{"formula": "Li3SSbSe3", "sg": "R3m, No. 160", "xc": "DFT-PBEsol", "me* [m0]": 0.62}
{"formula": "sinoite (disilicon dinitride oxide)", "xc": "DFT-HSE06", "me* [m0]": 0.46}
{"formula": "Mo2Se3Te5W2", "sg": "P3m1, No. 156", "case": "-3% biaxial strain in the (0001) plane", "xc": "optB88-vdW", "me* [m0]": 0.49}
{"formula": "H3PO4", "sg": "Cm", "xc": "r²SCAN+D3(BJ)", "me* [m0]": 0.50}
{"formula": "AgC2Rb", "sg": "P4_2/mmc, No. 131", "xc": "TASK", "me* [m0]": 0.40}
{"formula": "Li2CoCrO4", "sg": "C2/m", "xc": "WC", "remark": "doubtful", "me* [m0]": 1.50}
{"formula": "F6Rb3Sb", "sg": "R3, No. 146", "case": "-1% biaxial strain in the (0001) plane", "xc": "DFT-HSE06", "me* [m0]": 1.68}
{"formula": "HfTiMo2O10", "sg": "P-1", "case": "+2.4% uniaxial strain along [001]", "xc": "r²SCAN+rVV10", "me* [m0]": 1.19}